- gaseous SiF(OMe)3, name: fluorotrimethoxysilane: ωB97M-V//ωB97X-D3(BJ) (remark: not checked against measurements) VIE 10.93 eV, adiabatic IP 10.01 eV
- reaction IrCl₂Br₂(g) → IrCl₂Br(g) + Br(g): ωB97M-V//ωB97X-D3(BJ) (remark: not checked against measurements; a ground state's spin is unsure) dissociation energy at 0 K 1.59 eV
- ZrO₂ (polar orthorhombic Pca2₁) doped with Mg on 6.25% of the cation sublattice and charge-balanced by vacancies on 3.12% of O sites, (001) film, +2% biaxial strain, Zr₃₀Mg₂O₆₂ SQS cell, single domain, axis 1 = long axis, axis 3 ∥ P (fluorite reference): DFT (PBEsol) (remark: not checked against measurements) C44 61 GPa, C55 50 GPa, C66 72 GPa
- CaRh6As4 (P-6m2), r2SCAN structure: LAK ρ₀λ product along a (constant mean free path approximation) 19.1 ×10⁻¹⁶ Ω m², ρ₀λ product along c (constant mean free path approximation) 18.6 ×10⁻¹⁶ Ω m², ρ0λ from the directionally averaged conductivity in the constant-mean-free-path approximation 19.0 ×10⁻¹⁶ Ω m²